DFT results

Calculations on the aqueous equilibrium [RuF5(H2O)]²⁻ ⇌ [RuF5(OH)]³⁻ + H⁺ with PBE0-D3(BJ)/SMD//B3LYP-D4 with no outer waters and a literature proton hydration energy (remark: the same calculation in ωB97M-V/SMD missed its lab check; the method's mean absolute error on like measurements is 4.1 log units) yield a pKa at 25 °C of 16.0.